With r2SCAN meta-GGA, we obtain for CuMnPtRh in Pmmm, orthorhombic a field gradient's asymmetry (Mn) of 0.28.
With r2SCAN+rVV10, we obtain for Cl₆Hg₂Tl₂Zr in C2/m, monoclinic a field gradient's asymmetry (Tl) of 0.66, a field gradient Vzz (Hg) of 4.38 ×10²¹ V/m², a field gradient's asymmetry (Hg) of 0.89, a quadrupole coupling size (Hg) of 41.0 MHz and a highest NQR line (Hg) of 23.1 MHz.
With r2SCAN+rVV10, we obtain for Hg2TlBr in Cmcm a field gradient's asymmetry (Tl) of 0.14.
Calculations on Au₆GaGe₂ in C2/m, monoclinic with r2SCAN meta-GGA yield a field gradient's asymmetry (Ge) of 0.26.
With r2SCAN meta-GGA, we obtain for Ni2CuAuZn4 in R-3m a field gradient's asymmetry (Au) of 0.00, a quadrupole coupling size (Au) of 7.43 MHz and a highest NQR line (Au) of 3.71 MHz.
With r2SCAN meta-GGA, we obtain for Pb2AuNpO8 in C2/m a field gradient's asymmetry (Pb) of 0.21, a field gradient Vzz (Au) of -6.68 ×10²¹ V/m², a field gradient's asymmetry (Au) of 0.49, a quadrupole coupling size (Au) of 88.4 MHz and a highest NQR line (Au) of 45.9 MHz.
With r2SCAN meta-GGA, we obtain for CaPd₆Pt₃Sr₂ in R-3m, rhombohedral a field gradient's asymmetry (Pd) of 0.19.
With r2SCAN meta-GGA, we obtain for AuBaCa₃ in Pm-3m, cubic a field gradient's asymmetry (Ca) of 0.00.
Calculations on Fe2Pt8In in C2/m with r2SCAN meta-GGA yield a field gradient's asymmetry (Fe) of 0.18.
Calculations on ordered Rb₀.₅Li₀.₅OsO₄ in C2/m, monoclinic with r2SCAN meta-GGA yield a field gradient's asymmetry (Li) of 0.09.
With r2SCAN+rVV10, we obtain for Tl2AgU2Se6 in C2/m a field gradient's asymmetry (Tl) of 0.12.
Calculations on Au₂CuPd₂ in C2/m, monoclinic with r2SCAN meta-GGA yield a field gradient's asymmetry (Pd) of 0.10.
Calculations on GaNiPt₆ in P4/mmm, tetragonal with r2SCAN meta-GGA yield a field gradient's asymmetry (Ga) of 0.76.
With r2SCAN+rVV10, we obtain for CsHgLaTe₃ in Cmcm, orthorhombic a field gradient's asymmetry (La) of 0.15.
Calculations on the Mössbauer signal from 121Sb nuclei in Ba₂BiSbSe₅ in Cmc2₁, orthorhombic with r2SCAN+rVV10 yield a field gradient's asymmetry (Sb) of 0.08.
With r2SCAN meta-GGA, we obtain for AuCd₂Li₂ in C2/m, monoclinic a field gradient's asymmetry (Li) of 0.02, a field gradient Vzz (Au) of 9.35 ×10²¹ V/m² and a field gradient's asymmetry (Au) of 0.00.
Calculations on Sr2GdOsO6 in P21/c with r2SCAN meta-GGA yield a field gradient's asymmetry (Gd) of 0.12.
With r2SCAN meta-GGA, we obtain for Ir₅Mo₂Rh in Amm2, orthorhombic a field gradient's asymmetry (Rh) of 0.01.
Calculations on BaSr2Ir in Cm with r2SCAN+rVV10 yield a field gradient's asymmetry (Ba) of 0.23, a field gradient Vzz (Ir) of -5.11 ×10²¹ V/m² and a field gradient's asymmetry (Ir) of 0.34.
With r2SCAN meta-GGA, we obtain for Cr2Ni3Pt4 in C2/m a field gradient's asymmetry (Cr) of 0.49.
Calculations on HfZr3C2 in P-3m1 with r2SCAN meta-GGA yield a field gradient's asymmetry (Hf) of 0.00.
With r2SCAN+U+rVV10, we obtain for CdI₈Mn₃ in R-3m, rhombohedral a field gradient's asymmetry (Cd) of 0.00 and a field gradient's asymmetry (Mn) of 0.06.
With r2SCAN meta-GGA, we obtain for La₆N₄Te in Cmcm, orthorhombic a field gradient's asymmetry (Te) of 0.14.
Calculations on VPd5Au2 in Pbam with r2SCAN meta-GGA yield a field gradient's asymmetry (V) of 0.17, a field gradient Vzz (Au) of -6.70 ×10²¹ V/m² and a field gradient's asymmetry (Au) of 0.09.